Calculated properties

| Crystal | Space group | Functional | G [GPa] | Tensile modulus [GPa] |
|---|---|---|---|---|
| Hg$_{4}$TeS$_{3}$ | R3m, #160 | r2SCAN+rVV10 | 11 | 31 |
| ZrCu$_{2}$Zn$_{3}$ | P6/mmm, #191 | r2SCAN+rVV10 | 75 | 190 |
| Sc4P3Se | Cmmm | r²SCAN | 71 | 172 |
| BaPt(BO3)2 | R-3 | r²SCAN | 40 | 108 |